Computed values

HSE06+D3(BJ) predicts that a 2D sheet of AgBrCl (P21/m, #11) (thickness 1 layer) has a N(E) within ~0.2 eV of E_F of 0.871 states/eV per atom.
HISS predicts that neutral V_Al in RbAlS2 (Ama2, #40) (48 atoms per supercell) has a calculated largest eigenvalue gap in the neighborhood of the Fermi level of 3.169 eV, a total spin magnetic moment of the cell of 1 μB and a maximum atom-resolved spin moment of 0.231 μB.
BEEF-vdW gives MgPb3Sn2Se6 (P3m1, #156) a heat of formation of -0.63 eV per atom.
HSE gives neutral B_i in RhIn2 (I4/mcm, #140) (24-atom simulation cell, Rh-rich chemical potentials) (remark: doubtful: it includes the strain energy of another functional's geometry) an energy of formation of 2.12 eV.
r²SCAN gives a thin (010)-oriented layer of NbPd2 (thickness ≈ 10 Å, Ag substituted for the outermost Pd) a N(E) within ~0.2 eV of E_F of 0.706 states/eV per atom.
r2SCAN+D3(BJ)+SOC predicts that neutral V_W (site 1 of 2) in W4Mo3 (C2/m, #12) (28-atom simulation cell, Mo-rich chemical potentials) (remark: doubtful: it includes the strain energy of another functional's geometry) has an energy of formation of 3.95 eV.
rigid-ion Morse (force field) predicts that Ba6ZrO8 (Fm-3m, #225) has a polycrystalline longitudinal elastic wave velocity v_l of 4.271 km/s, a polycrystalline transverse sound velocity of 2.409 km/s and a Debye temperature from elastic wave velocities of 288.8 K.
r²SCAN gives Ga_Mg in ordered Mg0.5Zn0.5S (P-4m2, #115) (1 of 8 replaced) an energy of substitution of 3.18 eV.
optB88-vdW gives CaNi4Al8 (C2/m, #12) a N(E) within ~0.4 eV of E_F of 0.342 states/eV per atom.
DFT-LDA gives Bi_Sn (site 2 of 3) in ordered Sn0.5Ge0.5Te (C2, #5) (1 of 9 replaced) (remark: doubtful) an energy of substitution of 0.56 eV.
HSE gives a (11-20) slab of InAl3N2P2 (P3m1, #156) (thickness t = 8.8 Å) (remark: doubtful: it includes the strain energy of another functional's geometry) a specific surface energy of -0.03 J/m^2.
WC predicts that Ca substituting for Y in Y2WO6 (P42/mnm) (1 in 8) (remark: doubtful: it includes the strain energy of another functional's geometry) has an energy of substitution of 3.38 eV.